{"formula": "pristine (110) facet of Ta", "case": "ordered monolayer of the carboxylic acid C7H5F9O2 (R-COOH → RCOO* + ½ H2, R = 1H,1H,2H,2H-perfluorohexyl), coverage 3.72 molecules nm⁻², 2 per surface cell", "xc": "rev-vdW-DF2", "remark": "this kind of calculation missed its lab check; a carboxylate has bent over, and binds through its carbon too", "film thickness from the topmost atom of the uncoated substrate to the topmost atom of the monolayer, ignoring hydrogen [angstrom]": 10.3}
{"formula": "bare anatase TiO2(101)", "case": "ordered monolayer of the alcohol C10H5F17O (R-OH → RO* + H*, R = 1H,1H,2H,2H-perfluorodecyl, H* on a surface anion), 3.45 molecules per nm², 2 per cell", "xc": "rev-vdW-DF2", "remark": "this kind of calculation missed its lab check; protons moved, so the layer isn't quite the equation's product", "film thickness from the topmost atom of the uncoated substrate to the topmost atom of the monolayer, ignoring hydrogen [angstrom]": 13.3}